Computed values

- monoclinic hafnia, Nb-vacancy pair (Nb_Hf–Vac_O), charge 0, spin 1/2, on the O site with 4 Hf at a mean 2.20 Å, about C1 symmetry, nucleus: Hf with 6 O at 2.02 to 2.26 Å, 3.33 Å from the atom with the most spin: HSE06 (remark: hardly checked against measurements for such a metal; the isotropic part lacks core polarization) A_iso(¹⁷⁷Hf) -13.1 MHz, dipolar ¹⁷⁷Hf hyperfine coupling constant T (A∥ = a_iso + 2T) -1.20 MHz